Calculations on LiAlSe2 (No. 33) with HSE06 with spin-orbit coupling yield a HSE06+SOC band gap indirectness (E<sub>dir</sub> − E<sub>g</sub>) of 0.00 eV, an overall weight of one spin axis in the VB-edge spin texture with the HSE06 hybrid functional of 100 % and a valley splitting at the valence band maximum (HSE06) of 0.000 meV.

With HSE06 with spin-orbit coupling, we obtain for rhombohedral TaLuPbBaO<sub>6</sub> (R3) a HSE06+SOC band gap indirectness (E<sub>dir</sub> − E<sub>g</sub>) of 0.33 eV and a valley splitting at the valence band maximum (HSE06) of 11 meV.